Simulation summary

According to r2SCAN+U, Ba₂MnNbO₆ (space group C2/c, monoclinic) has a bulk modulus of 143 GPa.
At the r2SCAN+rVV10 level, Ba5Sn2P6 (space group Pbam) shows a B/G of 1.77, a longitudinal wave speed c_L of 4.01 km/s, a transverse elastic wave velocity v_t of 2.28 km/s, an average sound velocity of 2.53 km/s, a T_Debye of 242 K and a κ_min of 0.49 W m⁻¹ K⁻¹.